Simulation summary

chromium at the (11-21)[1-100] symmetric tilt grain boundary in hcp ruthenium, on the Ru site under the strongest compression, 1 solute/0.84 nm² / r2SCAN meta-GGA (remark: this method missed its lab check) / solute binding energy relative to a substitutional site in bulk Ru, negative if bound: -0.08 eV